First-principles data

Within PBEsol ΔSCF on r²SCAN geometries, a nearest-neighbor S_O–Oᵢ pair in quartz (silica) in P3₂21, trigonal (charge -2, atom: Si with 3 O at 1.65 to 1.67 Å and 1 S at 1.97 Å, 2.0 Å from the defect) (remark: such values missed their lab check; the frozen core may make Si's shifts 10 to 20% too large) is found to have a binding-energy shift of the Si 2p photoemission peak from its position in the defect-free material of -2.95 eV.